C [Fd-3m], Mg on C's site next to interstitial H, charge 0, Cs symmetry by RPBE at r2SCAN's lattice (remark: may depend on the cell's size and k-points) → length of the defect's H-C bond 1.067 Å, length of the defect's Mg-H bond 1.543 Å